Calculated properties

According to r2SCAN-D4/SMD//B3LYP-D4 with no outer waters, the aqueous equilibrium [Hf(OH)4(H2O)2] + C7H6O3 ⇌ [Hf(C7H4O3)(OH)2(H2O)3] + H2O (ligand, in any protonation state: salicylate) (remark: not checked against measurements, and ωB97M-V/SMD's mean absolute error on binding constants is 9.3 log units) has a base-10 logarithm of the equilibrium constant at 25 °C of 4.3. At the LC-ωPBE-D3(BJ)/SMD//B3LYP-D4 with no outer waters level, the reaction [Hf(OH)₄(H₂O)₂] + C₆H₆O ⇌ [Hf(C₆H₅O)(OH)₃(H₂O)₂] + H₂O in aqueous solution (ligand, in any protonation state: phenolate) (remark: not checked against measurements, and ωB97M-V/SMD's mean absolute error on binding constants is 9.3 log units) shows a base-10 logarithm of the equilibrium constant at 25 °C of 1.4. At the DLPNO-CCSD(T)/CBS//B3LYP-D4 plus ωB97M-V/SMD solvation with no outer waters level, the aqueous equilibrium [TaO(OH)4(H2O)]⁻ + C3H6O3 ⇌ [Ta(C3H4O3)(OH)4]⁻ + 2 H2O (ligand, in any protonation state: L-lactate) (remark: not checked against measurements, and ωB97M-V/SMD's mean absolute error on binding constants is 9.3 log units) shows a base-10 logarithm of the equilibrium constant at 25 °C of 9.6. At the ωB97M-V/SMD//B3LYP-D4 with no outer waters level, the ligand exchange [Mo(OH)₄(H₂O)₂] + C₆H₈O₇ → [Mo(C₆H₆O₇)(OH)₂(H₂O)] + 3 H₂O in water (ligand, in any protonation state: citrate) (remark: not checked against measurements, and ωB97M-V/SMD's mean absolute error on binding constants is 9.3 log units) shows a base-10 logarithm of the equilibrium constant at 25 °C of 12.0 and a standard molar Gibbs energy of reaction at 25 °C of -68.6 kJ mol⁻¹. According to PBE0-D3(BJ)/SMD//B3LYP-D4 with 12 explicit outer waters, the ligand exchange [WO(OH)₃(H₂O)₂] + C₆H₆O₂ → [WO(C₆H₄O₂)(OH)(H₂O)₂] + 2 H₂O in water (ligand, in any protonation state: catecholate) (remark: not checked against measurements, and ωB97M-V/SMD's mean absolute error on binding constants is 2.5 log units) has a base-10 logarithm of the equilibrium constant at 25 °C of 7.4. At the ωB97M-V/SMD//B3LYP-D4 with 12 explicit outer waters level, the reaction [Ta(C₂H₃O₂)(OH)₅]⁻ + C₂H₄O₂ ⇌ [TaO(C₂H₃O₂)₂(OH)₂(H₂O)]⁻ + H₂O in aqueous solution (ligand, in any protonation state: acetate) (remark: not checked against measurements, and ωB97M-V/SMD's mean absolute error on binding constants is 2.5 log units) shows a base-10 logarithm of the equilibrium constant at 25 °C of 1.3 and a standard molar Gibbs energy of reaction at 25 °C of -7.7 kJ mol⁻¹. According to r2SCAN-D4/SMD//B3LYP-D4 with no outer waters, the formation of [VO(C₄H₄O₆)(OH)(H₂O)₂] from [VO(OH)₃] and C₄H₆O₆ in aqueous solution (ligand, in any protonation state: L-tartrate) (remark: not checked against measurements, and ωB97M-V/SMD's mean absolute error on binding constants is 9.3 log units) has a base-10 logarithm of the equilibrium constant at 25 °C of 0.0. At the ωB97M-V/SMD//B3LYP-D4 with 12 explicit outer waters level, the aqueous equilibrium [TaO(OH)4(H2O)]⁻ + C2H4O3 ⇌ [Ta(C2H2O3)(OH)4]⁻ + 2 H2O (ligand, in any protonation state: glycolate) (remark: not checked against measurements, and ωB97M-V/SMD's mean absolute error on binding constants is 2.5 log units) shows a base-10 logarithm of the equilibrium constant at 25 °C of 9.4 and a standard molar Gibbs energy of reaction at 25 °C of -53.6 kJ mol⁻¹.